Formula; Symmetry; System; Theory; Remark; Result
substrate-free HfO2 film with a thickness of 8 cation layers, cut parallel to the (101) plane of the polar Pca21 crystal; -; uncapped clean surfaces, c-axis polar; r2SCAN+rVV10; "not checked against measurements; it may have no barrier to the lower form; only metastable; the k-mesh can miss a band edge"; "electron affinity (from the bulk band edge, polarization's positive face) 0.55 eV; electron affinity (from the bulk band edge, polarization's negative face) 3.18 eV"
Hf-doped brookite TiO2 (6 Hf on Ti sites per 8 f.u.); -; one quasi-random cell, stress-free, space group Pc; HSE06 on r2SCAN+rVV10 geometries; "not checked against measurements; the brookite cell's phonons weren't tested"; theoretical band gap 4.8 eV
antipolar Pbca phase of ZrO2 with Lu substituted on 12.5% of the cation sites and 3.12% of the O sites vacant for charge compensation; -; cell and ions relaxed to zero stress, single Zr28Lu4O62 SQS cell; r2SCAN+rVV10; not checked against measurements; "shortest edge of the pseudocubic cell 5.079 Å; middle edge of the pseudocubic cell 5.123 Å; longest edge of the pseudocubic cell 5.250 Å"
free pair of neutral aluminum and selenium atoms; -; lowest-energy electronic state found; scalar-relativistic r2SCAN; -; "highest occupied orbital energy (0.2 Å apart) -4.66 eV; highest occupied orbital energy (0.25 Å apart) -3.74 eV; highest occupied orbital energy (0.3 Å apart) -2.73 eV; highest occupied orbital energy (0.35 Å apart) -2.79 eV; highest occupied orbital energy (0.4 Å apart) -2.66 eV; highest occupied orbital energy (0.45 Å apart) -2.04 eV"
perovskite (SrTiO3)_8 containing 1 Ti-site Al and 1 O-site F; -; lowest in energy of the arrangements tried, cell shape and volume relaxed, space group P1; r2SCAN+rVV10; "not checked against measurements; its symmetry isn't settled"; "share of O in the valence band edge 0.98; share of Ti in the conduction band edge 0.96"
diamond cubic Si; Fd-3m; H on Si's site, charge +1, H relaxed off the site, like an interstitial beside a vacancy, no free-carrier scattering; PBEsol (partly with r2SCAN force constants) + T-matrix and Boltzmann transport; "the same calculation in r2SCAN missed its lab check on dopants that give free carriers; from a small supercell, whose images affect the defect strongly; rough, as an atom is too loosely held to be harmonic; sensitive to a small gap between the defect's levels"; "threshold defect concentration (lowering the lattice thermal conductivity at 300 K by 10%) 5.7e+17 cm⁻³; threshold defect concentration (lowering the lattice thermal conductivity at 300 K by 50%) 1.6e+19 cm⁻³"
4H-CSi; -; boron substituting for silicon, 4H polytype, Si(h) site, q = -1, no phonon-carrier scattering, defect concentration 1×10²⁰ cm⁻³, directionally averaged; PBEsol (partly with r2SCAN force constants) + T-matrix and Boltzmann transport; "the same calculation in r2SCAN missed its lab check on dopants that give free carriers; the defect's scattering is probably a little low"; lattice thermal conductivity at 300 K (with only the defect's force-constant change) 385 W/(m K)
bare Rh(111) surface; -; O atom (bonded to Ru, and to 3 Rh of the surface) of intact adsorbed RuO4, adsorption density 1.01 nm⁻²; PBEsol ΔSCF on r2SCAN+rVV10 geometries; "its lab check passed, but had no case like this; partly dissociated, with a bond stretched by over 18%; at best metastable, as a reacted form is lower"; core-level O 1s binding energy (from the Fermi level, calibrated to one measured line) 530.06 eV
reaction Zr(N(CH3)2)2(Cp)* → Zr(N(CH3)2)(Cp)* + N(CH3)2* on Si-terminated ZrSi2(021) (axes c < a < b); -; -; RPBE//rev-vdW-DF2; this method puts whole depositions too far uphill; reaction energy (each species adsorbed separately) -0.95 eV
bare Al(111); -; "Cl atom (in Cl4Mo; bonded to Mo; one of 2 alike) of the adsorbed product of the step MoCl5 → MoCl4* + Cl*, coverage 0.91 per nm²"; r2SCAN ΔSCF on r2SCAN+rVV10 geometries; "not checked against measurements; the product may have lower forms"; "core-level Cl 2p3/2 binding-energy shift (relative to Cl bonded to H in gaseous HCl, after adding the adsorbate-free surface's work function) -5.28 eV; initial-state part of the Cl 2p3/2 shift (relative to Cl bonded to H in gaseous HCl, after adding the adsorbate-free surface's work function) -1.11 eV; final-state (screening) part of the Cl 2p3/2 shift (relative to Cl bonded to H in gaseous HCl, after adding the adsorbate-free surface's work function) -4.17 eV"
β-N4Si3; -; gold interstitial, charge -1, atom: Si with 4 N at 1.73 to 1.74 Å, 4.0 Å from the defect; DFT-r2SCAN; -; "Bader charge of Si (ground state) 3.08 e; change in the Bader charge of Si (from the perfect crystal) 0.00 e"
Al/Ni-terminated NiAl(110) with one Ni atom 2.1 Å below the surface replaced by C; -; optimized geometry has C off its nominal site; RPBE on rescaled rev-vdW-DF2 geometries; "the same calculation in rev-vdW-DF2 missed its lab check on pure metals; metastable, as the impurity lies over 1 eV lower away from the site"; "substitution energy (C taken from gaseous CH4 minus 2 H2, Ni returned to ferromagnetic solid Ni) 4.81 eV; segregation energy (from the like site 4.2 Å deep, negative if this site is favored) -0.10 eV"
bare rutile TiO2(110); -; reaction Ti(OCH3)4* + 4 H* (on O) → Ti vacancy holding 4 H + Ti(OCH3)4(g) at a top Ti atom (originally bonded to 5 O), 1.15 nm² cell; HSE06-D3(BJ)//r2SCAN+rVV10; "not checked against measurements; a state may be metastable; sensitive to the slab's thickness"; desorption energy of the etch product 3.33 eV
wurtzite GaN with Zn on 8.33% of the cation sites and Hf on 8.33% of the cation sites; -; (0001) film at -2% biaxial strain, one quasi-random Ga40Zn4Hf4N48 cell; r2SCAN+rVV10; this method missed its lab check; "optical permittivity perpendicular to c 5.55; optical permittivity along c 5.90"
gas-phase reaction S(NEt2)2 → SH(NEt2) + EtN=CHMe; -; -; CCSD(T)//PBE0-D3(BJ); not checked against measurements; reaction enthalpy at 298 K 31.5 kJ/mol
reaction Al(C2H5)3* + Ti(N(CH3)2)2Cl2* → Al(C2H5)3Cl* + Ti(N(CH3)2)2Cl* on Al-terminated γ-TiAl(110); -; -; optB88-vdW//rev-vdW-DF2; "the same calculation in rev-vdW-DF2 missed its lab check; close to its periodic image, so may depend on the cell's size; further bonds break past the saddle"; activation barrier from the separately adsorbed reactants 0.80 eV
a free-standing (10-10) film of 6 cation layers cut from wurtzite (P63mc) ZnO; -; 2×1 cell, with 1 × (O replaced by 2 Cl) on each face per 34 Å² cell; r2SCAN+rVV10; "not checked against measurements; the k-mesh can miss a band edge"; "ionisation energy (mean of both faces) 7.12 eV; electron affinity (mean of both faces) 5.61 eV; theoretical band gap (counting any surface states) 1.5 eV"
cluster of 4 Pd atoms on Ru(0001) precovered with 0.25 ML of O at hcp sites in a (2×2) pattern; -; minimum-energy surface-parallel geometry; r2SCAN+rVV10; the slab's magnetism may be an artefact; "shortest Pd-Pd distance within the cluster 2.68 Å; shortest distance to a surface Ru atom 2.56 Å; net Bader charge on the cluster -0.23 e; net Hirshfeld spin moment on the cluster 0.0 μB; adhesion energy against the free cluster frozen in this shape (positive if bound) 10.55 eV"
decomposition of surface-bound MoO2Cl2 to surface-bound MoOCl2 and O on Mo(110) with 8.0 coadsorbed Cl atoms per nm²; -; slab area 1.12 × 10⁻¹⁴ cm² per cell; optB88-vdW//rev-vdW-DF2; "the same calculation in rev-vdW-DF2 missed its lab check on clean surfaces' barriers; the saddle has no imaginary mode on a rigid slab; the layer rearranges into a higher form than its reference, and a lower one may exist"; "energy of the transition state relative to the gas-phase reactant -0.67 eV; energy of the transition state less that on the clean surface, both relative to the gas 4.05 eV"
the reaction Al(CH2CHCH2)I2* → Al(CH2CHCH2)I* + I* on Al/Rh-terminated RhAl(110); -; -; rev-vdW-DF2; this method puts whole depositions too far uphill; reaction energy (each species adsorbed separately) -0.12 eV
a-In–Ga–Zn–O with cation ratio In:Ga:Zn = 1:3:2; -; "O atom (neighbours Ga at 1.83 Å (which has 3 O), Ga at 1.94 Å (4 O), Zn at 2.07 Å (4 O); 1.97 Å from the defect) at an O vacancy holding one H (charge +1; as H on metal; the missing O was bonded to 3 Ga; nearest metals Ga at 1.7 Å, Ga at 1.9 Å, Ga at 2.0 Å, Zn at 3.5 Å and Zn at 3.5 Å)"; HSE06 on r2SCAN geometries; "such values missed their lab check; a learned potential made the glass"; "quadrupole coupling C_Q of ¹⁷O 6.61 MHz; field-gradient asymmetry η 0.30"
alpha-Al2O3; R-3c, no. 167; iridium interstitial, net spin moment: 0 μB for charge +1, 1 μB for charge 0; DFT-r2SCAN; one charge is never the lowest (negative U); "mass-weighted displacement ΔQ between the charge states (+1/0) 4.72 amu^½ Å; largest displacement of an atom between the charge states (+1/0) 0.29 Å"
oxygen interstitial (O_i) in amorphous In-Ga oxide with In:Ga = 1:1; -; at a site where it rests at charge 0 as a peroxide ion, with O bonded to Ga at 1.93 Å, and O bonded to Ga at 1.87 Å, Ga at 1.91 Å, Fermi level at the conduction band minimum, against ½O2; DFT-r2SCAN; "a learned potential made the glass; not checked against measurements, and a related check on crystals missed; a single hole may be bound too weakly; one site in one model"; formation energy (charge -1) 0.34 eV
Al0.75Sc0.25N in the flat-layer P6_3/mmc-type hexagonal structure (planarity imposed), 8.33% of cation sites occupied by Y; -; Al32Sc12Y4N48 SQS supercell, one configuration, coherent with wurtzite (0001) at +2% biaxial strain; r2SCAN+rVV10; -; "volume per cation site 21.72 Å³; c/a ratio 1.335; mean in-plane stress (positive if tensile) -13.3 GPa"
a-HfO2 on a-InGaZn4O7; -; "Hf atom (bonded to 6 O at 1.96 to 2.16 Å; 6.0 Å into the amorphous HfO2 from the interface) in a stack"; DFT-HSE06; one small model of the interface; intrinsic-atomic-orbital (IAO) charge of Hf (ground state) 1.50 e
near-interface oxygen vacancy in a-HfO2/a-InGaZnO4; -; distance from interface 1 into the amorphous InGaZnO4: 2.4 Å; TASK; "one site in one model; the glass itself may hold the carrier; includes a wider rearrangement of the stack; a lower structure may be missing; the same calculation in HSE06 missed its lab check"; transition level above valence band of amorphous InGaZnO4 (+2/0) 2.11 eV
α-cristobalite SiO2(101) with 4.9 Q³ silanols/nm²; -; "Br atom (in Br2HHfO; bonded to Hf; one of 2 alike) of the adsorbed product of the step O-HfBr3* + H2O → O-HfBr2(OH)* + HBr (earlier: HfBr4 binds at O-H and loses Br as HBr), adsorption density 0.61 nm⁻²"; r2SCAN ΔSCF on r2SCAN+rVV10 geometries; "not checked against measurements; the product may have lower forms"; "core-level Br 3d5/2 binding-energy shift (relative to Br bonded to Hf in gaseous HfBr4) -1.69 eV; initial-state part of the Br 3d5/2 shift (relative to Br bonded to Hf in gaseous HfBr4) -1.30 eV; final-state (screening) part of the Br 3d5/2 shift (relative to Br bonded to Hf in gaseous HfBr4) -0.39 eV"
gaseous AlCl2(OEt); -; name: dichloro(ethoxo)aluminium; ωB97X-D3(BJ); -; zero-point energy 2.031 eV
the reaction Ti(N(CH3)2)2CpN* → Ti(N(CH3)2)2(Cp)* + N* on N/Ti-terminated TiN(100); -; -; harmonic transition-state theory on rev-vdW-DF2; "this method missed its lab check on barriers; a much lower path may exist; DFT didn't follow the whole path"; "log10 of the forward rate constant in s⁻¹ (200 °C) -12.4; log10 of the forward rate constant in s⁻¹ (300 °C) -8.0; log10 of the forward rate constant in s⁻¹ (400 °C) -4.9; log10 of the backward rate constant in s⁻¹ (300 °C, per site at unit coverages) 4.9"
B20 CoSi; -; copper substituting for cobalt; RPBE; not checked against measurements; "relaxation volume 2.8 Å³; slope of the formation energy with tensile biaxial strain in the (001) plane -45 meV/%; slope of the formation energy with tensile strain under uniaxial stress along [100] -16 meV/%"
layered hexagonal (held flat) GaN with Sc on 41.7% of the cation sites; -; clamped to the wurtzite phase's (0001) plane at -2% biaxial strain, one quasi-random Ga28Sc20N48 cell; r2SCAN+rVV10; -; "mean Bader charge of Ga 1.67 e; mean Bader charge of Sc 1.86 e; mean Bader charge of N -1.75 e"
a-HfO2 on a-Al2O3; -; "O atom (bonded to 1 Al at 1.84 Å and 2 Hf at 2.08 to 2.12 Å; 2.8 Å from the defect's centre; 1.7 Å into the amorphous HfO2 from the interface) at an O vacancy (charge +1; spin moment 1 μB; 3.1 Å into the amorphous HfO2 from the interface) in a stack"; r2SCAN ΔSCF on HSE06 geometries; "atoms' shifts narrowly missed their lab check; one small model of the interface; the mean of any spin-split line"; core-level O 1s binding-energy shift (relative to the same atom without the defect) 0.25 eV